Computed values

amorphous InGaZnO_x (In/Ga/Zn molar ratio 2/1/1), O atom (bonded to 2 In and 1 Zn; to 3 In and 1 Zn without the defect; 3.07 Å from the defect) at an O vacancy holding two H (charge 0; as two H on metals; the missing O was bonded to 4 In; nearest metals In at 1.9 Å, In at 2.4 Å, In at 2.6 Å, In at 3.5 Å and In at 3.6 Å) by LAK on r2SCAN geometries (remark: such values missed their lab check; a learned potential made the glass; includes a lasting rearrangement of the glass; the sign means little, as η is near 1) → quadrupole coupling C_Q of ¹⁷O -2.63 MHz
monoclinic (P21/c) Hf0.5Zr0.5O2 with Al on 6.25% of the cation sites, Ge on 3.12% of the cation sites and compensating vacancies on 1.56% of the O sites, stress-free, one quasi-random Zr15Hf14Al2GeO63 cell by DFT-LDA (remark: not checked against measurements) → mean optical permittivity 5.01
one Sb atom on suspended monolayer 1H-MoS2 where the two S atoms of one column are both exchanged for O by RPBE on r2SCAN+rVV10 geometries (remark: not checked against measurements; the saddle is unconfirmed; assumes that the spin changes freely) → barrier to pass through the sheet from where it lands 6.46 eV
β-Si3N4(0001) substrate with reactive-site densities of 6.0 NH2/nm² and 6.0 NH/nm², reaction N-H* + SiMe2(NMe2)2 → N-SiMe(NMe2)2* + CH4 (first ligand exchange), 1.50 nm² cell by RPBE//r2SCAN+rVV10 (remark: r2SCAN+rVV10 missed its lab check on barriers) → activation barrier (from the adsorbed state) 3.40 eV, transition-state energy (relative to the separated reactants) 3.72 eV, reverse barrier (from the adsorbed products) 3.51 eV, overall barrier (largest rise from any state to a later one, desorption included) 3.72 eV
amorphous SiO2 with 4.1 OH per 100 Å² of surface, SnCl4 adsorbed, 1.45 nm² cell by ωB97M-V//r2SCAN+rVV10 (remark: not checked against measurements; one patch of a glass that a learned potential made; the slab has a lower form) → molecular adsorption energy (negative if bound) -0.75 eV
Ir(111)-(2×2)-O (θ = 1/4, fcc sites), C atom (bonded to 3 H and Si; one of 3 alike) of intact adsorbed SiMe3Cl, coverage 0.98 per nm² by r2SCAN ΔSCF on r2SCAN+rVV10 geometries (remark: not checked against measurements; at best metastable, as a reacted form is lower) → initial-state part of the C 1s shift (relative to C bonded to 3 H and Si in gaseous SiMe3Cl, after adding the adsorbate-free surface's work function) 1.11 eV
diamond cubic Si in Fd-3m, substitutional Sc dopant (Sc_{Si}), net spin 0 μB at charge +1 and 1 μB at charge 0, in a metastable form at charge +1 by HSE (remark: one charge would lose its carrier to a band) → mass-weighted displacement ΔQ between the charge states (+1/0) 5.53 amu^½ Å, largest displacement of an atom between the charge states (+1/0) 0.60 Å
O-site H (H_O) in a low-density amorphous InGaZnO4 model (4.75 g/cm³), mean over sites by HISS (remark: a learned potential made the glass; not checked against measurements; some of its traps are shallow in r2SCAN, and may ionise in a larger cell) → transition level below conduction band (+1/-1) -0.13 eV, transition level below conduction band (+1/-1, after any downhill hop at each charge) -0.23 eV
Σ67 (972)[-111] symmetric tilt grain boundary in bcc W by RPBE (remark: not checked against measurements) → work of separation 4.22 J/m²
orthorhombic antipolar Hf0.5Zr0.5O2 (space group No. 61, Pbca) containing aluminum on 9.38% and phosphorus on 9.38% of its cation sites, stress-free, one quasi-random Hf13Zr13Al3P3O64 cell by r2SCAN+rVV10 → effective coordination number of Al 4.7, mean bond length of Al 1.884 Å, effective coordination number of Hf 6.5, mean bond length of Hf 2.120 Å, effective coordination number of Zr 6.3, mean bond length of Zr 2.131 Å
SiI3 on Si-terminated Mo3Si(110) by optB88-vdW//rev-vdW-DF2 (remark: the same calculation in rev-vdW-DF2 missed its lab check) → formation energy (against HI(g), SiH4(g) and H2(g)) -4.39 eV
the gas-phase dissociative electron attachment e⁻ + Si(NMe2)(OH) → Si(NMe2)⁻ + OH by B2GP-PLYP-D3(BJ)//ωB97X-D3(BJ) (remark: not checked against measurements; a ground state's spin is unsure) → thermochemical threshold energy at 0 K 5.03 eV
c-BAs, Si at an interstitial site (Si_{i}), charge +2, no free-carrier scattering, 1e20 defects/cm³ by HSE06 (partly with r2SCAN force constants) + T-matrix and Boltzmann transport (remark: the same calculation in r2SCAN missed its lab check on dopants that give free carriers; from a small supercell, whose images affect the defect strongly) → reduction of the lattice thermal conductivity at 300 K 91 %, added thermal resistivity at 300 K 6.4 m K/kW
Zr2Sb in I4/mmm, r2SCAN structure by HSE → ballistic conductance per area (across the (001) plane) 0.247 ×10¹⁵ S/m², ballistic conductance per area (across the (100) plane) 0.496 ×10¹⁵ S/m², ballistic conductance per area (across the (110) plane) 0.440 ×10¹⁵ S/m², ballistic conductance per area (across the (101) plane) 0.487 ×10¹⁵ S/m², ballistic conductance per area (across the (111) plane) 0.437 ×10¹⁵ S/m²
4H-SiC, Pb dopant on a C site (Pb_{C}), on the 2b site with 4 Si neighbours at a mean 1.88 Å by r2SCAN with HSE06 band edges → highest stable charge 3 e, lowest stable charge 0.00 e
amorphous InGaZnO_x (In/Ga/Zn molar ratio 4/1/1), O atom (of those within 4 Å) whose 1s level changes most at an O vacancy holding one H (charge +1) by r²SCAN (remark: such values missed their lab check; a learned potential made the glass; some sites include a lasting rearrangement of the glass) → size of the quadrupole coupling C_Q of ¹⁷O (mean over 12 sites) 3.35 MHz, size of the quadrupole coupling C_Q of ¹⁷O (lowest of 12 sites) 1.74 MHz, size of the quadrupole coupling C_Q of ¹⁷O (highest of 12 sites) 5.41 MHz, scatter (1σ) of the size of the quadrupole coupling C_Q of ¹⁷O (over 12 sites) 1.20 MHz